Calculated properties

DFT (PBEsol) gives Au2CuSn3 in No. 193 (+1% biaxial strain in the (0001) plane) an out-of-plane strain ε⊥ for the (0001) orientation of -0.584 %. DFT (PBEsol) gives MoRu4 in P-6m2 (-2% biaxial strain in the (0001) plane) an out-of-plane strain ε⊥ for the (0001) orientation of 1.288 %. PBE+D3(BJ) predicts that VSnSe4 in No. 164 (-3.6% biaxial strain in the (0001) plane) has an out-of-plane strain ε⊥ for the (0001) orientation of 4.036 %. DFT (PBEsol) predicts that layered lithium nickelate in No. 166 (+1.2% biaxial strain in the (0001) plane) has an out-of-plane strain ε⊥ for the (0001) orientation of -0.841 %. DFT (PBE) gives nickel subsulphide (Ni3S2) in No. 155 (+1.5% biaxial strain in the (0001) plane) an out-of-plane strain ε⊥ for the (0001) orientation of -0.963 %. DFT (PBE) predicts that wurtzite aluminum antimonide in No. 186 (+1.2% biaxial strain in the (0001) plane) has an out-of-plane strain ε⊥ for the (0001) orientation of -0.514 %. DFT (PBE) gives δ3-molybdenum mononitride (-0.5% biaxial strain in the (0001) plane) an out-of-plane strain ε⊥ for the (0001) orientation of 0.286 %. DFT (PBEsol) predicts that MgCdTe2 in No. 160 (-0.75% biaxial strain in the (0001) plane) has an out-of-plane strain ε⊥ for the (0001) orientation of 0.658 %. DFT (PBE) predicts that Ta3Ti2WN6 in No. 143 (-1.2% biaxial strain in the (0001) plane) has an out-of-plane strain ε⊥ for the (0001) orientation of 0.527 %. DFT (PBE) gives Hf2Ti3N5 in R-3m (-1% biaxial strain in the (0001) plane) an out-of-plane strain ε⊥ for the (0001) orientation of 0.744 %. r2SCAN meta-GGA gives CuPt-type Ga2AsSb (-1.5% biaxial strain in the (0001) plane) an out-of-plane strain ε⊥ for the (0001) orientation of 0.689 %. DFT (PBEsol) gives β-germanium(IV) nitride in No. 176 (+0.5% biaxial strain in the (0001) plane) an out-of-plane strain ε⊥ for the (0001) orientation of -0.240 %. DFT (PBE) predicts that K2RuCl3Br3 in No. 160 (+1% biaxial strain in the (0001) plane) has an out-of-plane strain ε⊥ for the (0001) orientation of -0.701 %. DFT (PBEsol) predicts that 1T-palladium ditelluride (-2% biaxial strain in the (0001) plane) has an out-of-plane strain ε⊥ for the (0001) orientation of 2.434 %. DFT (PBEsol) predicts that CoPtCu in No. 156 (-1.6% biaxial strain in the (0001) plane) has an out-of-plane strain ε⊥ for the (0001) orientation of 1.232 %. DFT (PBEsol) predicts that Mn3Sn in No. 194 (-0.5% biaxial strain in the (0001) plane) has an out-of-plane strain ε⊥ for the (0001) orientation of 0.282 %. DFT (PBE) gives GaAlAsSb in No. 156 (-1% biaxial strain in the (0001) plane) an out-of-plane strain ε⊥ for the (0001) orientation of 0.413 %. DFT (PBEsol) gives soda niter (sodium nitrate) (-1.2% biaxial strain in the (0001) plane) an out-of-plane strain ε⊥ for the (0001) orientation of 1.476 %. PBE+D3(BJ) gives ZrTiS2Se2 in No. 156 (-1.5% biaxial strain in the (0001) plane) an out-of-plane strain ε⊥ for the (0001) orientation of 0.946 %. r2SCAN+D3(BJ) predicts that TaMo3S8 in P-6m2 (-0.5% biaxial strain in the (0001) plane) has an out-of-plane strain ε⊥ for the (0001) orientation of 0.162 %. r2SCAN meta-GGA predicts that TaW2N3 in No. 155 (+3% biaxial strain in the (0001) plane) has an out-of-plane strain ε⊥ for the (0001) orientation of -1.927 %. r2SCAN meta-GGA predicts that TiMoN2 in P-6 (+0.8% biaxial strain in the (0001) plane) has an out-of-plane strain ε⊥ for the (0001) orientation of -0.405 %. DFT (PBE) predicts that Al2SbAs in No. 160 (-2.4% biaxial strain in the (0001) plane) has an out-of-plane strain ε⊥ for the (0001) orientation of 1.238 %. PBE+D3(BJ) gives Hf2SSe3 in No. 164 (-1% biaxial strain in the (0001) plane) an out-of-plane strain ε⊥ for the (0001) orientation of 0.381 %. PBE+D3(BJ) gives zirconium nitride iodide (ZrNI) in No. 166 (-1% biaxial strain in the (0001) plane) an out-of-plane strain ε⊥ for the (0001) orientation of 0.548 %. DFT (PBEsol) predicts that CoNb3S6 in P6322 (-1.5% biaxial strain in the (0001) plane) has an out-of-plane strain ε⊥ for the (0001) orientation of 0.868 %. DFT (PBEsol) gives AlBN2 in P3m1 (-3.6% biaxial strain in the (0001) plane) an out-of-plane strain ε⊥ for the (0001) orientation of 1.244 %. DFT (PBEsol) gives CoPt3Al6 in No. 156 (+2.4% biaxial strain in the (0001) plane) an out-of-plane strain ε⊥ for the (0001) orientation of -1.530 %. DFT (PBE) predicts that HfTa2Nb2C5 in No. 166 (-1.5% biaxial strain in the (0001) plane) has an out-of-plane strain ε⊥ for the (0001) orientation of 1.014 %. DFT (PBEsol) predicts that Fe5Co4Ni in No. 166 (+0.75% biaxial strain in the (0001) plane) has an out-of-plane strain ε⊥ for the (0001) orientation of -0.423 %. r2SCAN+D3(BJ) predicts that Bi2Sb4Te9 in No. 164 (-1.5% biaxial strain in the (0001) plane) has an out-of-plane strain ε⊥ for the (0001) orientation of 1.711 %. DFT (PBEsol) predicts that ScIn2AlO6 in No. 146 (+1.2% biaxial strain in the (0001) plane) has an out-of-plane strain ε⊥ for the (0001) orientation of -1.054 %.